{"formula": "amorphous HfO2 on amorphous Al2O3", "case": "Hf atom (bonded to 6 O at 2.05 to 2.27 Å and 1 F at 2.12 Å; bonded to the added F; 1.5 Å into the amorphous HfO2 from the interface) at an O vacancy with added F (charge +1; 0.1 Å into the amorphous Al2O3 from the interface) in a stack", "xc": "HSE06", "remark": "one small model of the interface; includes a wider rearrangement of the stack; atoms move off their sites", "intrinsic-atomic-orbital (IAO) charge of Hf (ground state) [e]": 1.63}